Calculations on the band of the Hf-Cl stretch of Cl bonded to Hf (one mode per cell) at the reacting site after the step La-O-H* + HfCl4 → La-O-HfCl3* + HCl (earlier: LaCp3 binds at O-H and loses Cp as CpH, then H2O replaces the grafted group's Cp with OH, releasing CpH (twice)) on hydroxylated (101) face of α-cristobalite SiO2 with 4.9 OH nm⁻² present as single silanols (cell covering 1.6 square nanometres) with r2SCAN+rVV10 (remark: not checked against measurements; the product may have lower forms; less sure, as it couples to atoms that were held) yield an IR intensity per cell with the field normal to the surface of 0.0 km/mol.